Task: estimate the r²SCAN result for neutral antisite Pd on the Ga sublattice in cubic intermetallic Y2PdGa (space group Fm-3m) (32-atom supercell).
Answer: mean outward relaxation of the nearest neighbours around the defect -0.041 Å and largest displacement of a host atom 0.090 Å